DFT results

Task: estimate the ωB97M-V//ωB97X-D3(BJ) result for the gas-phase dissociative electron attachment e⁻ + SiHMeCl → SiMeCl⁻ + H (remark: not checked against measurements).
Answer: thermochemical threshold energy at 0 K 1.57 eV

Task: estimate the ωB97M-V//ωB97X-D3(BJ) result for the process e⁻ + IrI(CO)₂ → IrI(CO)⁻ + CO (DEA, gas phase) (remark: not checked against measurements).
Answer: thermochemical threshold energy at 0 K -1.03 eV

Q: What does CCSD(T)//ωB97X-D3(BJ) give for the gas-phase DEA reaction RuCl₂(OH) + e⁻ → RuCl(OH)⁻ + Cl (remark: not checked against measurements; a ground state's spin is unsure)?
A: The thermochemical threshold energy at 0 K is 0.47 eV.

Q: What does CCSD(T)//ωB97X-D3(BJ) give for the gas-phase dissociative ionization e⁻ + Ir(PMe3) → Ir + PMe3⁺ + 2 e⁻ (remark: not checked against measurements; includes a large, rough spin-orbit shift)?
A: The thermochemical threshold energy at 0 K is 10.69 eV.

Q: What does PBE0-D3(BJ)//ωB97X-D3(BJ) give for the gas-phase dissociative electron attachment e⁻ + tBuCOOH → (CH3)2CC(O)OH⁻ + CH3 (parent molecule: pivalic acid) (remark: not checked against measurements)?
A: The thermochemical threshold energy at 0 K is 1.90 eV.

Q: What does ωB97M-V//ωB97X-D3(BJ) give for the gas-phase dissociative electron attachment e⁻ + Pd(allyl)(NH2) → Pd(NH2)⁻ + allyl (remark: not checked against measurements)?
A: The thermochemical threshold energy at 0 K is 1.49 eV.

Q: What does PBE0-D3(BJ)//ωB97X-D3(BJ) give for the dissociative attachment process e + TaO(OH) → O⁻ + Ta(OH) in the gas phase (remark: not checked against measurements)?
A: The thermochemical threshold energy at 0 K is 6.73 eV.

Task: estimate the ωB97M-V//ωB97X-D3(BJ) result for the gas-phase DEA pathway from ZnCl₂(PH₃) to Cl plus a ZnCl(PH₃)⁻ ion consisting of weakly bound subunits (remark: not checked against measurements).
Answer: thermochemical threshold energy at 0 K 2.46 eV

Q: What does r2SCAN-D4//ωB97X-D3(BJ) give for the gas-phase dissociative electron attachment e⁻ + SeH(CF3) → SeH + CF3⁻ (remark: not checked against measurements)?
A: The thermochemical threshold energy at 0 K is 1.08 eV.

Task: estimate the r2SCAN-D4//ωB97X-D3(BJ) result for the SiH₂Cl + Br⁺ + 2e⁻ channel in the electron ionization of gas-phase SiH₂ClBr (remark: not checked against measurements).
Answer: thermochemical threshold energy at 0 K 15.71 eV

Task: estimate the r2SCAN-D4//ωB97X-D3(BJ) result for the gas-phase ion-pair formation e⁻ + ScMe → Sc⁺ + CH3⁻ + e⁻ (remark: not checked against measurements; an electronic state is unsure).
Answer: thermochemical threshold energy at 0 K 8.71 eV

Q: What does B2GP-PLYP-D3(BJ)//ωB97X-D3(BJ) give for the gas-phase dissociative electron attachment e⁻ + AlMe2(NHMe) → AlMe2⁻ + NHMe (remark: not checked against measurements)?
A: The thermochemical threshold energy at 0 K is 3.53 eV.